{"formula": "t-KNbO3(001) (space group P4mm) between TiN(001) electrodes in short circuit", "case": "16 cation planes thick, ending in NbO2 below and KO above, rock-salt TiN strained to fit the film, started as one domain, polarized toward the top interface, polarity named as it started, at the interface that the polarization points toward", "xc": "r2SCAN+rVV10", "remark": "not checked against measurements; the electrode is strained by up to 6.0%; the film split into two opposed domains, so its polarization and field are only means", "distance between the film's outermost cation plane and the first electrode plane [Å]": 2.68, "rumpling of the electrode's first atomic plane [Å]": 0.87, "Q_Bader/A of the electrode's nearer half [e/nm²]": 3.02, "average Bader charge of the film's outermost O atoms [e]": -1.20, "Δz_max of the film's O beyond its outermost cations [Å]": 0.41}
{"formula": "a shorted capacitor of wurtzite Al0.75Y0.25N (0001) between Zr-ended ZrB2(0001) electrodes", "case": "8 cation planes thick, ordered alloy with zigzag chains of the rarer cation, AlB2-type ZrB2 strained to fit the film, abrupt single-domain model, at the interface that the polarization points away from", "xc": "r2SCAN+rVV10", "remark": "not checked against measurements; the electrode is strained by up to 5.6%", "distance between the film's outermost cation plane and the first electrode plane [Å]": 2.41, "rumpling of the electrode's first atomic plane [Å]": 0.03, "Q_Bader/A of the electrode's nearer half [e/nm²]": 6.46, "average Bader charge of the film's outermost N atoms [e]": -2.25, "Δz_max of the film's N beyond its outermost cations [Å]": 0.78}